Simulation summary

Y2AuIn [P4/mmm]
functional: AM05
density of states within about 0.2 eV of the Fermi level: 0.622 states/eV per atom

Ag5AuIn2 [I4/mmm]
functional: r²SCAN+SOC
density of states within about 0.2 eV of the Fermi level: 0.292 states/eV per atom

AuCu [P-6m2]
functional: HSE
density of states within about 0.2 eV of the Fermi level: 0.231 states/eV per atom
mean Fermi velocity: 13.87 10⁵ m/s

TiIr5P [P4/mmm]
functional: HISS
density of states within about 0.2 eV of the Fermi level: 0.323 states/eV per atom